Simulation summary

TPSSh gives Sc5YN6 (Pmmm) a calculated energy gap of 0.57 eV.

MVS predicts that thallium indium sulfide (TlInS) (#63) (-2.4% biaxial strain in the (001) plane, other dimensions held) has a calculated energy gap of 0.00 eV.

HSE03 gives HfTiMnCo (P4mm) a calculated energy gap of 0.00 eV.

HISS gives beta-arsenic telluride (#166) a calculated energy gap of 0.59 eV. In experiments on As2Te3 (C2/m), the band gap is 1.0 eV (298 K).